Computed values

- monoclinic nickel diphosphide: DFT (r2SCAN) net moment 0.00 μB/atom
- scheelite-type silver pertechnetate: r²SCAN+rVV10 shear modulus 17 GPa, Young's modulus 47 GPa
- SnAgLi2 [F-43m], (110) face, slab: large: DFT (r2SCAN) adsorption energy of Cl by r2SCAN -2.18 eV
- Rb2Se2 [P-62m]: DFT (r2SCAN) energy of formation -1.11 eV/atom